DFT results

- α-SnO (P4/nmm): r2SCAN+rVV10 percent change of axes for 1 percent of volume (a) 0.11, percent change of axes for 1 percent of volume (c) 0.77
- brownmillerite Sr2In2O5 (Ima2): r²SCAN percent change of axes for 1 percent of volume (a) 0.36, percent change of axes for 1 percent of volume (b) 0.28, percent change of axes for 1 percent of volume (c) 0.36